Simulation summary

RbMn2AsS (I4mm); r2SCAN+rVV10; largest site-resolved magnetic moment: 3.90 Bohr magnetons; saturation magnetic polarisation Js: 0.00 T; magnetic energy difference ΔE = E_other − EFM (lowest-energy other order): -500 meV per magnetic atom
Fe₂Sr₄O₇ (C2/m, #12); r2SCAN+U; largest site-resolved magnetic moment: 3.71 Bohr magnetons; saturation magnetic polarisation Js: 0.00 T; magnetic energy difference ΔE = E_other − EFM (lowest-energy other order): -234.8 meV per magnetic atom